Simulation summary

With GGA-PBEsol, we obtain for Hf₃Nb₂CN₄ [R3̄m] (+1.8% [11̄00]/[0001] shear strain) a DOS near E_F (about ±0.2 eV) of 0.341 states/eV per atom, an E_strain of 2.462 meV/atom and a shear stress of 3.917 GPa.

With MACE-MPA-0 (machine-learned potential), we obtain for Zr2Ni2GeSi [Pmn21] an incompressibility of 154 GPa.